PBEsol predicts that interstitial C at the asymmetric 40.5° grain boundary (5 -14 3)/(-5 -13 6) (Σ23) in bcc Mo (site ranked 69 of 82 from the most stable by a learned potential, 0.66 solute atoms per nm²) (remark: not checked against measurements) has a binding energy relative to the solute's most stable bulk Mo site, negative when bound of -0.16 eV.